When Zr2Cu (I4/mmm) is calculated with r2SCAN, the width of the hyperbolic range of photon energy is 0.00 eV, the chroma C* is 6, the lightness L* is 81, the redness a* is -3, the yellowness b* is -5 and the least plasma energy over polarisations is 3.50 eV.